DFT results

Within DFT (PBEsol), Zr2PdSi2 (Immm, no. 71) (at a pressure of 3 GPa) is found to have a density of states within about 0.2 eV of the Fermi level of 0.614 states/eV per atom.
Ru5Al2In (Cmmm, no. 65) was studied in DFT (r2SCAN), where its energy of formation equals -0.22 eV per atom.
LaTaSbO6 (P312, no. 149) (lattice parameters set to LaRuSbO6 values) was studied in DFT (PBEsol), where its bulk modulus equals 162 GPa.
SmPt2Zn2 (P4/mmm, no. 123) was studied in DFT (r2SCAN), where its volume equals 19.2 Å³ per atom.
CTe2 (Pnma) was studied in DFT (LDA), where its volume equals 30.8 Å³ per atom.
Within DFT (r2SCAN), Pt3ZnSb2 (Cmcm, no. 63) is found to have a density of 12.76 g/cm³, a mean distance to the nearest neighbour of 2.666 Å, a lattice constant a of 12.13 Å, a lattice constant b of 6.988 Å, a lattice constant c of 5.492 Å and a mean distance from the Zn site to its 6 nearest neighbours of 2.682 Å.
Ba3Y4O9 (R3, no. 146) (+2% (10-10) biaxial strain) was studied in DFT (PBEsol), where its volume equals 17.1 Å³ per atom.
Sc4BSb2 (I4/mmm, no. 139) ((100) plane strained biaxially by -3%, remaining dimensions unchanged) was studied in N12, where its density of states within about 0.2 eV of the Fermi level equals 0.652 states/eV per atom, its energy relative to the unstrained cell equals 28.52 meV/atom and its mean in-plane stress, positive in tension equals -7.745 GPa.